* Mo<sub>3</sub>S<sub>5</sub>Te (Cm), sheet, 1-layer: MACE-MPA-0+D3(BJ) (machine-learned potential) cleavage energy 0.50 J/m²